Calculations on the Li–I pair (neutral atoms, isolated) (lowest unrestricted SCF solution located) with scalar-relativistic r²SCAN yield an expectation value of S² (0.35 Å apart) of 0.00, an expectation value of S² (0.4 Å apart) of 0.00, an expectation value of S² (0.45 Å apart) of 0.00, an expectation value of S² (0.5 Å apart) of 0.00, an expectation value of S² (0.6 Å apart) of 0.00 and an expectation value of S² (0.7 Å apart) of 0.00.

With scalar-relativistic r²SCAN, we obtain for the Ar–Mn pair (neutral atoms, isolated) (lowest unrestricted SCF solution located) an expectation value of S² (0.2 Å apart) of 0.75, an expectation value of S² (0.25 Å apart) of 0.77, an expectation value of S² (0.3 Å apart) of 0.77, an expectation value of S² (0.35 Å apart) of 0.95, an expectation value of S² (0.4 Å apart) of 0.75 and an expectation value of S² (0.45 Å apart) of 0.75.

Calculations on an isolated pair of neutral Co and Nb atoms (lowest electronic state found, spin-unrestricted) with scalar-relativistic r²SCAN yield an expectation value of S² (2 Å apart) of 3.26.

With scalar-relativistic r²SCAN, we obtain for the Li–Ar pair (neutral atoms, isolated) (lowest unrestricted SCF solution located) an expectation value of S² (2 Å apart) of 0.75, an expectation value of S² (2.2 Å apart) of 0.75, an expectation value of S² (2.4 Å apart) of 0.75, an expectation value of S² (2.6 Å apart) of 0.75, an expectation value of S² (2.8 Å apart) of 0.75 and an expectation value of S² (3 Å apart) of 0.75.

Calculations on the K–Re pair (neutral atoms, isolated) (lowest unrestricted SCF solution located) with scalar-relativistic r²SCAN yield an expectation value of S² (0.3 Å apart) of 0.00, an expectation value of S² (0.35 Å apart) of 0.00, an expectation value of S² (0.4 Å apart) of 0.00, an expectation value of S² (0.45 Å apart) of 0.00, an expectation value of S² (0.5 Å apart) of 0.00 and an expectation value of S² (0.6 Å apart) of 0.00.

With scalar-relativistic r²SCAN, we obtain for the K–Hg pair (neutral atoms, isolated) (lowest unrestricted SCF solution located) an expectation value of S² (0.3 Å apart) of 0.75, an expectation value of S² (0.35 Å apart) of 0.75, an expectation value of S² (0.4 Å apart) of 0.75, an expectation value of S² (0.45 Å apart) of 0.76, an expectation value of S² (0.5 Å apart) of 3.76 and an expectation value of S² (0.6 Å apart) of 3.75.

With scalar-relativistic r²SCAN, we obtain for the Sn–W pair (neutral atoms, isolated) (lowest unrestricted SCF solution located) an expectation value of S² (0.4 Å apart) of 6.01, an expectation value of S² (0.45 Å apart) of 2.00, an expectation value of S² (0.5 Å apart) of 0.85, an expectation value of S² (0.6 Å apart) of 0.00, an expectation value of S² (0.7 Å apart) of 0.00 and an expectation value of S² (0.8 Å apart) of 0.00.

With scalar-relativistic r²SCAN, we obtain for an isolated neutral Cs–Cs atom pair (lowest unrestricted SCF solution located) an expectation value of S² (2.4 Å apart) of 0.00, an expectation value of S² (2.6 Å apart) of 0.00, an expectation value of S² (2.8 Å apart) of 0.00, an expectation value of S² (3 Å apart) of 0.00, an expectation value of S² (3.25 Å apart) of 0.07 and an expectation value of S² (3.5 Å apart) of 0.17.

Calculations on the H–Sn pair (neutral atoms, isolated) (lowest unrestricted SCF solution located) with scalar-relativistic r²SCAN yield an expectation value of S² (0.05 Å apart) of 3.75, an expectation value of S² (0.07 Å apart) of 3.75, an expectation value of S² (0.1 Å apart) of 3.75, an expectation value of S² (0.125 Å apart) of 3.75, an expectation value of S² (0.15 Å apart) of 3.75 and an expectation value of S² (0.2 Å apart) of 3.75.

With scalar-relativistic r²SCAN, we obtain for an isolated pair of neutral Sb and Bi atoms (lowest electronic state found, spin-unrestricted) an expectation value of S² (1.5 Å apart) of 0.00, an expectation value of S² (1.6 Å apart) of 0.00, an expectation value of S² (1.8 Å apart) of 0.00, an expectation value of S² (2 Å apart) of 0.00, an expectation value of S² (2.2 Å apart) of 0.00 and an expectation value of S² (2.4 Å apart) of 0.00.

With scalar-relativistic r²SCAN, we obtain for the Fe–Sr pair (neutral atoms, isolated) (lowest unrestricted SCF solution located) an expectation value of S² (0.6 Å apart) of 0.23, an expectation value of S² (0.7 Å apart) of 0.74, an expectation value of S² (0.8 Å apart) of 0.00, an expectation value of S² (0.9 Å apart) of 0.00, an expectation value of S² (1 Å apart) of 0.00 and an expectation value of S² (1.1 Å apart) of 0.00.

With scalar-relativistic r²SCAN, we obtain for an isolated pair of neutral Sn and Tl atoms (lowest electronic state found, spin-unrestricted) an expectation value of S² (2.6 Å apart) of 3.76.

Calculations on the Li–Ga pair (neutral atoms, isolated) (lowest unrestricted SCF solution located) with scalar-relativistic r²SCAN yield an expectation value of S² (0.3 Å apart) of 2.01, an expectation value of S² (0.35 Å apart) of 2.01, an expectation value of S² (0.4 Å apart) of 2.01, an expectation value of S² (0.45 Å apart) of 2.01, an expectation value of S² (0.5 Å apart) of 2.01 and an expectation value of S² (0.6 Å apart) of 2.01.

With scalar-relativistic r²SCAN, we obtain for the Xe–Bi pair (neutral atoms, isolated) (lowest unrestricted SCF solution located) an expectation value of S² (0.4 Å apart) of 0.75, an expectation value of S² (0.45 Å apart) of 0.75, an expectation value of S² (0.5 Å apart) of 0.75, an expectation value of S² (0.6 Å apart) of 0.76, an expectation value of S² (0.7 Å apart) of 3.76 and an expectation value of S² (0.8 Å apart) of 1.50.

Calculations on the H–Ni pair (neutral atoms, isolated) (lowest unrestricted SCF solution located) with scalar-relativistic r²SCAN yield an expectation value of S² (0.25 Å apart) of 0.75, an expectation value of S² (0.3 Å apart) of 0.75, an expectation value of S² (0.35 Å apart) of 0.75, an expectation value of S² (0.4 Å apart) of 0.75, an expectation value of S² (0.45 Å apart) of 0.75 and an expectation value of S² (0.5 Å apart) of 0.75.

With scalar-relativistic r²SCAN, we obtain for the Cs–Pt pair (neutral atoms, isolated) (lowest unrestricted SCF solution located) an expectation value of S² (0.9 Å apart) of 1.11, an expectation value of S² (1 Å apart) of 0.76, an expectation value of S² (1.1 Å apart) of 0.76, an expectation value of S² (1.2 Å apart) of 0.75, an expectation value of S² (1.3 Å apart) of 0.75 and an expectation value of S² (1.4 Å apart) of 0.75.

Calculations on the Ca–Ru pair (neutral atoms, isolated) (lowest unrestricted SCF solution located) with scalar-relativistic r²SCAN yield an expectation value of S² (0.25 Å apart) of 2.06, an expectation value of S² (0.3 Å apart) of 2.01, an expectation value of S² (0.35 Å apart) of 6.01, an expectation value of S² (0.4 Å apart) of 2.01, an expectation value of S² (0.45 Å apart) of 0.00 and an expectation value of S² (0.5 Å apart) of 0.00.

Calculations on an isolated pair of neutral O and Lu atoms (lowest electronic state found, spin-unrestricted) with scalar-relativistic r²SCAN yield an expectation value of S² (0.2 Å apart) of 0.75, an expectation value of S² (0.25 Å apart) of 0.75, an expectation value of S² (0.3 Å apart) of 0.75, an expectation value of S² (0.35 Å apart) of 0.75, an expectation value of S² (0.4 Å apart) of 3.76 and an expectation value of S² (0.45 Å apart) of 3.75.

With scalar-relativistic r²SCAN, we obtain for the Fe–As pair (neutral atoms, isolated) (lowest unrestricted SCF solution located) an expectation value of S² (0.6 Å apart) of 0.76, an expectation value of S² (0.7 Å apart) of 3.76, an expectation value of S² (0.8 Å apart) of 3.75, an expectation value of S² (0.9 Å apart) of 3.76, an expectation value of S² (1 Å apart) of 3.76 and an expectation value of S² (1.1 Å apart) of 0.75.

Calculations on an isolated pair of neutral Ne and Si atoms (lowest electronic state found, spin-unrestricted) with scalar-relativistic r²SCAN yield an expectation value of S² (2.4 Å apart) of 2.01, an expectation value of S² (2.6 Å apart) of 2.01 and an expectation value of S² (2.8 Å apart) of 2.01.

With scalar-relativistic r²SCAN, we obtain for the Na–Cu pair (neutral atoms, isolated) (lowest unrestricted SCF solution located) an expectation value of S² (0.45 Å apart) of 0.00, an expectation value of S² (0.5 Å apart) of 0.00, an expectation value of S² (0.6 Å apart) of 2.01, an expectation value of S² (0.7 Å apart) of 2.01, an expectation value of S² (0.8 Å apart) of 2.01 and an expectation value of S² (0.9 Å apart) of 0.70.

Calculations on the Co–W pair (neutral atoms, isolated) (lowest unrestricted SCF solution located) with scalar-relativistic r²SCAN yield an expectation value of S² (1.3 Å apart) of 3.77, an expectation value of S² (1.4 Å apart) of 3.78, an expectation value of S² (1.5 Å apart) of 3.79, an expectation value of S² (1.6 Å apart) of 3.79, an expectation value of S² (1.8 Å apart) of 3.80 and an expectation value of S² (2 Å apart) of 4.95.

Calculations on the Ir–Pb pair (neutral atoms, isolated) (lowest unrestricted SCF solution located) with scalar-relativistic r²SCAN yield an expectation value of S² (1 Å apart) of 0.76, an expectation value of S² (1.1 Å apart) of 0.76, an expectation value of S² (1.2 Å apart) of 0.76, an expectation value of S² (1.3 Å apart) of 0.76, an expectation value of S² (1.4 Å apart) of 0.76 and an expectation value of S² (1.5 Å apart) of 0.76.

Calculations on an isolated pair of neutral La and Hg atoms (lowest electronic state found, spin-unrestricted) with scalar-relativistic r²SCAN yield an expectation value of S² (2.6 Å apart) of 3.76, an expectation value of S² (2.8 Å apart) of 3.76 and an expectation value of S² (3 Å apart) of 3.76.

With scalar-relativistic r²SCAN, we obtain for the Zn–As pair (neutral atoms, isolated) (lowest unrestricted SCF solution located) an expectation value of S² (0.6 Å apart) of 0.75, an expectation value of S² (0.7 Å apart) of 0.75, an expectation value of S² (0.8 Å apart) of 0.76, an expectation value of S² (0.9 Å apart) of 0.76, an expectation value of S² (1 Å apart) of 0.76 and an expectation value of S² (1.1 Å apart) of 0.76.

With scalar-relativistic r²SCAN, we obtain for the Cu–Bi pair (neutral atoms, isolated) (lowest unrestricted SCF solution located) an expectation value of S² (0.35 Å apart) of 3.03, an expectation value of S² (0.4 Å apart) of 3.02, an expectation value of S² (0.45 Å apart) of 0.00, an expectation value of S² (0.5 Å apart) of 0.00, an expectation value of S² (0.6 Å apart) of 0.00 and an expectation value of S² (0.7 Å apart) of 0.00.

Calculations on an isolated pair of neutral S and Ag atoms (lowest electronic state found, spin-unrestricted) with scalar-relativistic r²SCAN yield an expectation value of S² (0.25 Å apart) of 0.75, an expectation value of S² (0.3 Å apart) of 3.77, an expectation value of S² (0.35 Å apart) of 0.75, an expectation value of S² (0.4 Å apart) of 0.75, an expectation value of S² (0.45 Å apart) of 0.75 and an expectation value of S² (0.5 Å apart) of 0.75.

Calculations on the Sb–Tl pair (neutral atoms, isolated) (lowest unrestricted SCF solution located) with scalar-relativistic r²SCAN yield an expectation value of S² (0.4 Å apart) of 2.01, an expectation value of S² (0.45 Å apart) of 2.01, an expectation value of S² (0.5 Å apart) of 1.00, an expectation value of S² (0.6 Å apart) of 6.01, an expectation value of S² (0.7 Å apart) of 2.01 and an expectation value of S² (0.8 Å apart) of 2.01.

With scalar-relativistic r²SCAN, we obtain for the Ag–Pb pair (neutral atoms, isolated) (lowest unrestricted SCF solution located) an expectation value of S² (1.5 Å apart) of 3.76, an expectation value of S² (1.6 Å apart) of 3.76, an expectation value of S² (1.8 Å apart) of 0.75, an expectation value of S² (2 Å apart) of 0.75, an expectation value of S² (2.2 Å apart) of 0.75 and an expectation value of S² (2.4 Å apart) of 0.76.

Calculations on the He–Mo pair (neutral atoms, isolated) (lowest unrestricted SCF solution located) with scalar-relativistic r²SCAN yield an expectation value of S² (0.7 Å apart) of 2.01, an expectation value of S² (0.8 Å apart) of 2.01, an expectation value of S² (0.9 Å apart) of 6.01, an expectation value of S² (1 Å apart) of 6.00, an expectation value of S² (1.1 Å apart) of 6.00 and an expectation value of S² (1.2 Å apart) of 6.00.

Calculations on an isolated pair of neutral C and Se atoms (lowest electronic state found, spin-unrestricted) with scalar-relativistic r²SCAN yield an expectation value of S² (0.125 Å apart) of 2.00, an expectation value of S² (0.15 Å apart) of 2.00, an expectation value of S² (0.2 Å apart) of 2.00, an expectation value of S² (0.25 Å apart) of 2.00, an expectation value of S² (0.3 Å apart) of 2.01 and an expectation value of S² (0.35 Å apart) of 2.00.

With scalar-relativistic r²SCAN, we obtain for the Ga–Br pair (neutral atoms, isolated) (lowest unrestricted SCF solution located) an expectation value of S² (0.6 Å apart) of 2.05, an expectation value of S² (0.7 Å apart) of 0.00, an expectation value of S² (0.8 Å apart) of 0.00, an expectation value of S² (0.9 Å apart) of 0.00, an expectation value of S² (1 Å apart) of 0.00 and an expectation value of S² (1.1 Å apart) of 0.00.